compound	case	functional	remark	isotropic hyperfine parameter a for ¹¹B [MHz]	¹¹B anisotropic hyperfine constant b (A∥ = a + 2b) [MHz]
hexagonal BN	O_N–O_N pair, at the measured lattice, charge -1, spin 1/2, about C1 symmetry, nucleus: B with 3 N at 1.44 to 1.45 Å, 2.3 Å from the atom with the most spin	r2SCAN on HSE06 geometries	in a test radical the isotropic part was over 25% off the all-electron value	8.66	1.52